We ran DFT (r2SCAN) on an O atom (bonded to 2 In, 1 Ga and 1 Zn; 3.13 Å from the defect) at an O vacancy (charge +2; the missing O was bonded to 2 Ga and 2 Zn; nearest metals Ga at 2.1 Å, Zn at 2.2 Å, Zn at 2.3 Å, Ga at 2.3 Å and In at 3.4 Å) in amorphous InGaZnO4 (cooled at 3 K/ps) (remark: such values missed their lab check; a learned potential made the glass) and found that its ¹⁷O NMR quadrupolar coupling parameter C_Q is -3.00 MHz and its EFG asymmetry parameter η is 0.24.
We ran DFT (r2SCAN) on an O atom (bonded to 2 In and 1 Zn; 3.79 Å from the defect) at an O vacancy holding one H (charge +1; as H on metal; the missing O was bonded to 4 In; nearest metals In at 2.1 Å, In at 2.2 Å, In at 2.8 Å, Zn at 3.2 Å and In at 3.2 Å) in amorphous In-Zn mixed oxide with a molar In-to-Zn ratio of 1:1 (remark: such values missed their lab check; a learned potential made the glass; includes a lasting rearrangement of the glass) and found that its ¹⁷O NMR quadrupolar coupling parameter C_Q is 3.36 MHz and its EFG asymmetry parameter η is 0.38.
When an O atom (neighbours Zn at 1.95 Å (which has 3 O), Zn at 1.95 Å (4 O), In at 2.17 Å (5 O), In at 2.29 Å (5 O); 3.07 Å from the defect) at an O vacancy holding one H (charge +1; as H on metal; the missing O was bonded to 4 Zn; nearest metals Zn at 1.9 Å, Zn at 2.1 Å, Zn at 2.4 Å, Zn at 2.8 Å and Zn at 2.9 Å) in amorphous In-Ga-Zn oxide (In:Ga:Zn = 1:1:4) is calculated with HSE06 on r2SCAN geometries (remark: such values missed their lab check; a learned potential made the glass; the sign means little, as η is near 1), the ¹⁷O NMR quadrupolar coupling parameter C_Q is -1.09 MHz and the EFG asymmetry parameter η is 0.95.
We ran LAK on r2SCAN geometries on an O atom (bonded to 1 Ga and 3 Zn at 1.86 to 2.09 Å) in amorphous In-Ga-Zn oxide (In:Ga:Zn = 5:1:6) (defect-free, quenched sample 1) (remark: such values missed their lab check; a learned potential made the glass) and found that its ¹⁷O NMR quadrupolar coupling parameter C_Q is -2.31 MHz.
When an O atom (bonded to 2 In and 1 Zn; to 3 In and 1 Zn without the defect; 2.60 Å from the defect) at an O vacancy holding one H (charge +1; as H on metal; the missing O was bonded to 2 In and 1 Ga; nearest metals Ga at 1.8 Å, In at 2.2 Å, In at 2.4 Å, Ga at 3.4 Å and Zn at 3.5 Å) in a-In–Ga–Zn–O with cation ratio In:Ga:Zn = 3:1:2 is calculated with DFT (r2SCAN) (remark: such values missed their lab check; a learned potential made the glass), the ¹⁷O NMR quadrupolar coupling parameter C_Q is 5.11 MHz and the EFG asymmetry parameter η is 0.23.
When an O atom (bonded to 1 In and 3 Zn; 3.24 Å from the defect) at interstitial H (charge +1; as a hydroxyl; nearest metals Zn at 2.2 Å, Zn at 2.5 Å, Zn at 2.5 Å, In at 2.7 Å and Zn at 3.1 Å) in a-In–Ga–Zn–O with cation ratio In:Ga:Zn = 1:1:2 is calculated with HSE06 on r2SCAN geometries (remark: such values missed their lab check; a learned potential made the glass), the ¹⁷O NMR quadrupolar coupling parameter C_Q is 1.01 MHz.
When an O atom (bonded to 3 In; 2.66 Å from the defect) at an O vacancy (charge 0; the missing O was bonded to 2 In and 1 Ga; nearest metals Ga at 1.6 Å, In at 2.0 Å, In at 2.6 Å, In at 2.9 Å and In at 3.7 Å) in amorphous In-Ga mixed oxide with a molar In-to-Ga ratio of 3:1 is calculated with LAK on r2SCAN geometries (remark: such values missed their lab check; a learned potential made the glass), the ¹⁷O NMR quadrupolar coupling parameter C_Q is 3.42 MHz.
We ran LAK on r2SCAN geometries on an O atom (bonded to 3 In and 1 Ga; 3.29 Å from the defect) at interstitial H (charge +1; as a hydroxyl; nearest metals In at 2.6 Å, In at 2.7 Å, In at 2.8 Å, Ga at 2.8 Å and In at 3.0 Å) in amorphous In-Ga-Zn oxide (In:Ga:Zn = 3:1:1) (remark: such values missed their lab check; a learned potential made the glass) and found that its ¹⁷O NMR quadrupolar coupling parameter C_Q is 2.57 MHz.
We ran LAK on r2SCAN geometries on an O atom (bonded to 4 Zn; 3.89 Å from the defect) at interstitial H (charge -1; as H on metal; nearest metals Zn at 1.6 Å, Zn at 1.7 Å, Zn at 2.7 Å, Zn at 2.7 Å and Zn at 2.8 Å) in amorphous In-Zn oxide (In:Zn = 1:5) (remark: such values missed their lab check; a learned potential made the glass; usually not the lowest form at this charge) and found that its ¹⁷O NMR quadrupolar coupling parameter C_Q is 2.52 MHz.
We ran DFT (r2SCAN) on an O atom (bonded to 3 In; 3.16 Å from the defect) at interstitial H (charge -1; as H on metal; nearest metals In at 1.9 Å, In at 2.2 Å, In at 2.5 Å, In at 3.4 Å and In at 3.6 Å) in amorphous In-Ga-Zn oxide (In:Ga:Zn = 10:1:1) (remark: such values missed their lab check; a learned potential made the glass; usually not the lowest form at this charge; includes a lasting rearrangement of the glass) and found that its ¹⁷O NMR quadrupolar coupling parameter C_Q is 4.54 MHz and its EFG asymmetry parameter η is 0.30.
We ran LAK on r2SCAN geometries on an O atom (bonded to 1 In, 1 Ga and 1 Zn; 3.59 Å from the defect) at interstitial H (charge -1; as a hydroxyl; nearest metals Zn at 2.5 Å, Ga at 2.5 Å, In at 2.6 Å, Zn at 2.6 Å and Zn at 2.9 Å) in a-In–Ga–Zn–O with cation ratio In:Ga:Zn = 1:3:6 (remark: such values missed their lab check; a learned potential made the glass; metals trap two of the electrons, and in HSE06 such forms are almost never as stable as charge +1; includes a lasting rearrangement of the glass) and found that its ¹⁷O NMR quadrupolar coupling parameter C_Q is 3.81 MHz.
When an O atom (bonded to 3 In and 1 Ga; 3.48 Å from the defect) at an O vacancy (charge +2; the missing O was bonded to 3 In; nearest metals In at 2.3 Å, In at 2.4 Å, In at 2.7 Å, Ga at 3.0 Å and Zn at 3.1 Å) in a-In–Ga–Zn–O with cation ratio In:Ga:Zn = 4:2:3 is calculated with HSE06 on r2SCAN geometries (remark: such values missed their lab check; a learned potential made the glass; includes a lasting rearrangement of the glass; the sign means little, as η is near 1), the ¹⁷O NMR quadrupolar coupling parameter C_Q is 2.11 MHz.